Simulation summary

crystal & symmetry & theory & ρ$_{0λ}$ along c [10⁻¹⁶ Ω m²] \\
\hline
MgAuSn & P63mc & r²SCAN & 15.56 \\